the orthorhombic BaCuMnSe3 (110) surface in Cmcm (7.6 Å thick) was studied in HSE06 (remark: doubtful), where its computed band gap equals 0.28 eV.
Within LDA, monoclinic Pd2Pt2Sn in C2/m is found to have a computed band gap of 0.00 eV.
tetragonal CNOTi6 in P42nm was studied in HSE06, where its computed band gap equals 0.00 eV.
the monoclinic C2Sc2V (110) surface in C2/c (9.1 Å thick) was studied in HSE06, where its computed band gap equals 0.00 eV.
tetragonal Au2SrZn2 in P4/nmm was studied in TM, where its computed band gap equals 0.00 eV.
Within r2SCAN, the (100) surface of Mg5Pt3 in I4/mcm (10.2 Å film) is found to have a computed band gap of 0.00 eV.
A (100) thin film of GePt2SrZn (approximately 9 Å thick, indexed in the unit cell of the ordered structure) was studied in HSE06, where its computed band gap equals 0.00 eV.
Within HLE16, the (100) surface of Hf2N2Se in Immm (5.3 Å film) is found to have a computed band gap of 0.00 eV.